| formula | method | remark | H–Pt bond length to the nearest neighbor (q = -1) [Å] | Bader net charge on hydrogen in charge state -1 [e] |
|---|---|---|---|---|
| H_Se defect in a free-standing 1T-PtSe2 monolayer | HSE06 | such sites, shapes and spins missed their lab check | 1.56 | -0.03 |